Q: What does LDA give for Si on the Ga site (SiGa) (9-fold site) in Mg2Ga (P31c) (1-in-18 replacement) (remark: doubtful: the cells may differ in a second way, such as a distortion that only some of them made, so their differences needn't come from the stated change)?
A: The density of states within about 0.4 eV of the Fermi energy is 0.333 states/eV per atom.

Q: What does HSE06 give for Ga on the Pt site (GaPt) (site 1 of 3) in Pt3Ni2CuAl9 (P3m1) (1-in-9 replacement)?
A: The density of states within about 0.4 eV of the Fermi energy is 0.162 states/eV per atom.

Task: estimate the r2SCAN result for a neutral Cu monovacancy (VCu) (9-fold site) in Hf3Cu4Si2 (P-62m) (27-atom host supercell).
Answer: density of states within about 0.4 eV of the Fermi energy 0.346 states/eV per atom

Task: estimate the PBEsol result for a neutral Cl monovacancy (VCl) (3-fold site) in K4W2OCl10 (I4/mmm) (34-atom host supercell).
Answer: density of states within about 0.4 eV of the Fermi energy 0.626 states/eV per atom

Task: estimate the PBEsol result for a neutral Zn monovacancy (VZn) in MnNi2Zn (Fm-3m) (32-atom host supercell).
Answer: density of states within about 0.4 eV of the Fermi energy 0.600 states/eV per atom, spin polarization near EF -16.85 %, total magnetic moment per cell 34.78 Bohr magnetons and largest local magnetic moment (spin contribution) 3.376 Bohr magnetons

Task: estimate the HSEsol result for EuAg4In8 (C2/m).
Answer: density of states within about 0.4 eV of the Fermi energy 0.282 states/eV per atom, spin polarization near EF 0.41 % and largest local magnetic moment (spin contribution) 7.013 Bohr magnetons

Task: estimate the r2SCAN result for Nb substituting for Sc in ScRuNiZn (F-43m) (1 in 8).
Answer: density of states within about 0.4 eV of the Fermi energy 0.555 states/eV per atom

Task: estimate the r2SCAN+SOC result for neutral antisite Ag on the In sublattice (AgIn) (site 3 of 5) in Ag3In5Sn (Cm) (27-atom host supercell).
Answer: density of states within about 0.4 eV of the Fermi energy 0.377 states/eV per atom

Q: What does PBEsol give for ZrTa5Ru6 (P2/m)?
A: The density of states within about 0.4 eV of the Fermi energy is 0.703 states/eV per atom, the Hill-averaged shear modulus GH is 84.43 GPa, the Hill Young's modulus EH is 228.5 GPa, the Poisson's ratio (Voigt–Reuss–Hill average) is 0.353, the polycrystalline longitudinal sound velocity is 5.128 km/s and the transverse sound velocity vt of the polycrystalline aggregate is 2.443 km/s.

Task: estimate the r2SCAN result for Sb on the Ge site (SbGe) (site 2 of 2) in Pd2Ge (P31m) (1-in-9 replacement).
Answer: density of states within about 0.4 eV of the Fermi energy 0.198 states/eV per atom

Task: estimate the HSE06 result for Pt on the Ag site (PtAg) in AgCu6 (R-3) (1-in-4 replacement).
Answer: density of states within about 0.4 eV of the Fermi energy 0.243 states/eV per atom

Task: estimate the HSE06 result for a neutral Y monovacancy (VY) (next to 3 Bi and 3 Te) in Y8SiBi3Te4 (R-3m) (32-atom host supercell).
Answer: density of states within about 0.4 eV of the Fermi energy 0.231 states/eV per atom

Q: What does PBEsol give for a neutral Ca interstitial in Sr4CaAl9 (R-3m) (28-atom cell)?
A: The density of states within about 0.4 eV of the Fermi energy is 0.462 states/eV per atom.

Task: estimate the PBEsol result for neutral antisite Ir on the vanadium sublattice (Ir_V) (site 2 of 2) in V2Ir3Pt3 (P-6m2) (24-atom host supercell).
Answer: density of states within about 0.4 eV of the Fermi energy 0.985 states/eV per atom

Q: What does HSE06 give for TiMoSiC3 (P3m1)?
A: The density of states within about 0.4 eV of the Fermi energy is 0.113 states/eV per atom.

Task: estimate the HISS result for a neutral Lu monovacancy (VLu) in LuPtSn (P31m) (27-atom host supercell).
Answer: density of states within about 0.4 eV of the Fermi energy 0.348 states/eV per atom